DFT results

With rev-vdW-DF2, we obtain for the reaction AlHCl2* → AlCl2* + H* on Al/Ru-terminated RuAl(110) an Al–H distance in the transition state, breaking bond of 2.28 Å, a TS imaginary mode frequency with a frozen slab (absolute value) of 343 cm⁻¹, a net charge on the adsorbate at the saddle point (Bader partitioning) of 0.25 e and a ZPE correction to the forward barrier of -0.04 eV.